At the r2SCAN0 level, Bi$_2$Ca$_2$Sr$_3$O$_2$ (space group P-4m2) (remark: doubtful: the cell and its end members may not have kept one structure) shows an energy of mixing from Sr5Bi2O2 and Ca5Bi2O2 in the P4/mmm structure of 33.14 meV/atom.